Computed values

According to CCSD(T)//ωB97X-D3(BJ), the reaction TeCl(NH₂)(g) + e⁻ → Te(NH₂)(g) + Cl⁻(g) (remark: not checked against measurements) has a reaction threshold energy from thermochemistry at 0 K of -0.78 eV.
According to r2SCAN-D4//ωB97X-D3(BJ), the gas-phase dissociative electron attachment e⁻ + Ti(OMe)3(SMe) → Ti(OMe)2(SMe)⁻ + OCH3 (remark: not checked against measurements) has a reaction threshold energy from thermochemistry at 0 K of 3.73 eV.
According to r2SCAN-D4//ωB97X-D3(BJ), the process Ga(O₂CH)₃(g) + e⁻ → Ga(O₂CH)₂(g) + O₂CH⁺(g, rearranged) + 2e⁻ (remark: not checked against measurements) has a reaction threshold energy from thermochemistry at 0 K of 12.09 eV.
According to ωB97M-V//ωB97X-D3(BJ), the gas-phase dissociative electron attachment e⁻ + n-C3F7OCH3 → CH3OCFCF2CF3⁻ + F (parent molecule: heptafluoropropyl methyl ether) (remark: not checked against measurements) has a reaction threshold energy from thermochemistry at 0 K of 3.54 eV.
At the PBE0-D3(BJ)//ωB97X-D3(BJ) level, the gas-phase dissociative ionization e⁻ + SiCpF → SiF + Cp⁺ + 2 e⁻ (remark: not checked against measurements) shows a reaction threshold energy from thermochemistry at 0 K of 11.55 eV.
According to PBE0-D3(BJ)//ωB97X-D3(BJ), the dissociative (e,2e) ionization of gas-phase C₂H₃F to CH₂⁺ and neutral CHF (parent molecule: fluoroethylene) has a reaction threshold energy from thermochemistry at 0 K of 17.51 eV.
At the B2GP-PLYP-D3(BJ)//ωB97X-D3(BJ) level, the electron-induced heterolytic dissociation CF₃CH₂I → CF₃⁻ + CH₂I⁺ in the gas phase (parent molecule: 1,1,1-trifluoro-2-iodoethane) (remark: not checked against measurements) shows a reaction threshold energy from thermochemistry at 0 K of 10.66 eV.
According to PBE0-D3(BJ)//ωB97X-D3(BJ), the gas-phase dissociative ionization e⁻ + SiH2Me2 → SiHMe2 + H⁺ + 2 e⁻ (remark: not checked against measurements) has a reaction threshold energy from thermochemistry at 0 K of 17.40 eV.
At the r2SCAN-D4//ωB97X-D3(BJ) level, the reaction LaCl₂(SH)(g) + e⁻ → LaCl(SH)⁻(g) + Cl(g) (remark: not checked against measurements) shows a reaction threshold energy from thermochemistry at 0 K of 4.11 eV.
According to B2GP-PLYP-D3(BJ)//ωB97X-D3(BJ), the gas-phase dissociative ionization e⁻ + Nb(NtBu)Cl2 → Nb(NtBu)Cl⁺ + Cl + 2 e⁻ (remark: not checked against measurements) has a reaction threshold energy from thermochemistry at 0 K of 11.72 eV.
At the PBE0-D3(BJ)//ωB97X-D3(BJ) level, dissociative ionization of gas-phase NiH₂ by electron impact to give NiH⁺ + H + 2e⁻ (remark: not checked against measurements; a ground state's spin is unsure) shows a reaction threshold energy from thermochemistry at 0 K of 10.45 eV.
According to B2GP-PLYP-D3(BJ)//ωB97X-D3(BJ), the gas-phase reaction of Cu(NH₂) with a free electron to produce Cu and the NH₂⁻ anion (remark: not checked against measurements) has a reaction threshold energy from thermochemistry at 0 K of 1.89 eV.
According to ωB97M-V//ωB97X-D3(BJ), the gas-phase dissociative electron attachment e⁻ + AsH(OMe) → AsH + OCH3⁻ (remark: not checked against measurements) has a reaction threshold energy from thermochemistry at 0 K of 1.30 eV.
According to ωB97M-V//ωB97X-D3(BJ), the gas-phase ion-pair formation e⁻ + B(NMe2) → B⁺ + NMe2⁻ + e⁻ (remark: not checked against measurements) has a reaction threshold energy from thermochemistry at 0 K of 13.03 eV.
According to PBE0-D3(BJ)//ωB97X-D3(BJ), the gas-phase dissociative electron attachment e⁻ + AsCl2(OEt) → AsCl2 + OEt⁻ (remark: not checked against measurements) has a reaction threshold energy from thermochemistry at 0 K of 1.53 eV.
According to ωB97M-V//ωB97X-D3(BJ), the reaction TaF₃Cl(g) + e⁻ → TaF₃⁻(g) + Cl(g) (remark: not checked against measurements) has a reaction threshold energy from thermochemistry at 0 K of 3.38 eV.
At the CCSD(T)//ωB97X-D3(BJ) level, the gas-phase ion-pair formation e⁻ + InMe2(NCO) → InMe(NCO)⁺ + CH3⁻ + e⁻ (remark: not checked against measurements) shows a reaction threshold energy from thermochemistry at 0 K of 9.63 eV.
At the ωB97M-V//ωB97X-D3(BJ) level, the gas-phase dissociative ionization e⁻ + HfEt(NMe2)2 → HfEt(NMe2) + NMe2⁺ + 2 e⁻ (remark: not checked against measurements; the spin-orbit correction may lower a closed shell slightly too much; a ground state's spin is unsure; the ion is taken intact, though it has a lower isomer) shows a reaction threshold energy from thermochemistry at 0 K of 12.59 eV.
According to ωB97M-V//ωB97X-D3(BJ), the electron-induced heterolytic dissociation Ir(C₂H₄)(CO) → Ir(CO)⁻ + C₂H₄⁺ in the gas phase (remark: not checked against measurements; unsure, as CCSD(T) disagrees; includes a large, rough spin-orbit shift) has a reaction threshold energy from thermochemistry at 0 K of 11.01 eV.
At the ωB97M-V//ωB97X-D3(BJ) level, the process In(OAc)₃(g) + e⁻ → In(OAc)₂(g) + OAc⁺(g, rearranged) + 2e⁻ (remark: not checked against measurements) shows a reaction threshold energy from thermochemistry at 0 K of 11.83 eV.
At the B2GP-PLYP-D3(BJ)//ωB97X-D3(BJ) level, the gas-phase dissociative electron attachment e⁻ + WO2Me → WO2⁻ + CH3 (remark: not checked against measurements; spin-contaminated) shows a reaction threshold energy from thermochemistry at 0 K of 1.44 eV.
According to r2SCAN-D4//ωB97X-D3(BJ), dissociative ionization of gas-phase TiF₂(OH)₂ by electron impact to give TiF(OH)₂⁺ + F + 2e⁻ (remark: not checked against measurements) has a reaction threshold energy from thermochemistry at 0 K of 13.73 eV.
According to ωB97M-V//ωB97X-D3(BJ), the gas-phase dissociative ionization e⁻ + AlBr3(thf) → AlBr2(thf)⁺ + Br + 2 e⁻ (thf: tetrahydrofuran) (remark: not checked against measurements) has a reaction threshold energy from thermochemistry at 0 K of 10.12 eV.
At the CCSD(T)//ωB97X-D3(BJ) level, dissociative ionization of gas-phase IrClBr₃ by electron impact to give IrBr₃⁺ + Cl + 2e⁻ (remark: not checked against measurements; a ground state's spin is unsure) shows a reaction threshold energy from thermochemistry at 0 K of 11.34 eV.
At the ωB97M-V//ωB97X-D3(BJ) level, the reaction InClI₂(g) + e⁻ → InI₂⁻(g) + Cl(g) (remark: not checked against measurements) shows a reaction threshold energy from thermochemistry at 0 K of 0.35 eV.
According to r2SCAN-D4//ωB97X-D3(BJ), the reaction PHBr(g) + e⁻ → PBr(g) + H⁻(g) (remark: not checked against measurements) has a reaction threshold energy from thermochemistry at 0 K of 2.31 eV.
At the PBE0-D3(BJ)//ωB97X-D3(BJ) level, the gas-phase dissociative ionization e⁻ + iBu → C3H6 + CH3⁺ + 2 e⁻ (parent molecule: isobutyl radical) (remark: not checked against measurements) shows a reaction threshold energy from thermochemistry at 0 K of 11.04 eV.
According to PBE0-D3(BJ)//ωB97X-D3(BJ), the gas-phase dissociative ionization e⁻ + Ru(NMe2)2 → Ru(NMe2) + NMe2⁺ + 2 e⁻ (remark: not checked against measurements; a ground state's spin is unsure; the ion is taken intact, though it has a lower isomer) has a reaction threshold energy from thermochemistry at 0 K of 11.50 eV.
According to r2SCAN-D4//ωB97X-D3(BJ), the gas-phase ion-pair formation e⁻ + ZrCp(OH)2 → ZrCp(OH)⁺ + OH⁻ + e⁻ (remark: not checked against measurements) has a reaction threshold energy from thermochemistry at 0 K of 9.62 eV.
According to PBE0-D3(BJ)//ωB97X-D3(BJ), the gas-phase dissociative ionization e⁻ + NbMe3 → NbMe2⁺ + CH3 + 2 e⁻ (remark: not checked against measurements) has a reaction threshold energy from thermochemistry at 0 K of 9.38 eV.
At the ωB97M-V//ωB97X-D3(BJ) level, the gas-phase ion-pair formation e⁻ + SiMeCl2 → SiCl2⁻ + CH3⁺ + e⁻ (remark: not checked against measurements) shows a reaction threshold energy from thermochemistry at 0 K of 10.56 eV.
At the CCSD(T)//ωB97X-D3(BJ) level, the dissociative (e,2e) ionization of gas-phase CoO(OH) to OH⁺ and neutral CoO (remark: not checked against measurements; some of this molecule's thresholds have a large triples correction) shows a reaction threshold energy from thermochemistry at 0 K of 16.90 eV.